DFT results

[PBE0-D3(BJ)/SMD//B3LYP-D4] Zr–O bond cleavage in Zr(OH)3-OZr(OH)3 (a cluster model of ZrO2) by HF2⁻ in aqueous solution, no extra explicit waters, [etchant] = 1 mol/L, route where the incoming group first coordinates the metal (remark: this method missed its lab check; includes the metal's uptake of water; the metal may hold too few waters; with so few waters the separated reactants lie too high, so the etchant seems too reactive; forms with a further bridge, which can be much lower, were left out): third-intermediate free energy relative to infinitely separated reactants (non-water ligand added to the metal, bond still intact, T = 25 °C) = -81.6 kJ mol⁻¹, ΔG_TS4 relative to the sum of the isolated reactants (Zr-O scission, T = 25 °C) = -36.2 kJ mol⁻¹, G_rel of the product complex (25 °C, reference: infinitely separated reactants) = -54.8 kJ mol⁻¹
[PBE0-D3(BJ)/SMD//B3LYP-D4] cleavage of the Hf–O bond by H2O2 (O–O bond retained) in water for the Hf(OH)2F-OHf(OH)3 cluster model of HfO2, microsolvated by 3 extra waters, 1 mol/L etchant, metal binds the entering ligand first (remark: this method missed its lab check; includes the metal's uptake of water; the metal may hold too few waters; forms with a further bridge, which can be much lower, were left out): third-intermediate free energy relative to infinitely separated reactants (non-water ligand added to the metal, bond still intact, T = 25 °C) = -102.3 kJ mol⁻¹, ΔG_TS4 relative to the sum of the isolated reactants (Hf-O scission, T = 25 °C) = -46.6 kJ mol⁻¹, G_rel of the product complex (25 °C, reference: infinitely separated reactants) = -71.5 kJ mol⁻¹
[PBE0-D3(BJ)/SMD//B3LYP-D4] aqueous cleavage of the Si-N bond of SiCl(OH)2-NHSiH3 (a cluster model of nitride with leftover Cl) by HO2⁻ (keeping its O-O bond), with 3 extra explicit water molecules and 1 M etchant, via an associative route (remark: this method missed its lab check): ΔG(INT3, adduct) vs. separated reactants at 25 °C = 9.7 kJ mol⁻¹, ΔG_TS4 relative to the sum of the isolated reactants (Si-N scission, T = 25 °C) = 15.8 kJ mol⁻¹, G_rel of the product complex (25 °C, reference: infinitely separated reactants) = -32.8 kJ mol⁻¹
[PBE0-D3(BJ)/SMD//B3LYP-D4] Si–N bond-breaking reaction between HF and SiF3-N(SiH3)2 (silicon nitride in the cluster approximation) under aqueous conditions, with 2 extra explicit water molecules and 1 M etchant, via an associative route (remark: this method missed its lab check): ΔG(INT3, adduct) vs. separated reactants at 25 °C = -14.1 kJ mol⁻¹, G_rel of the product complex (25 °C, reference: infinitely separated reactants) = -24.1 kJ mol⁻¹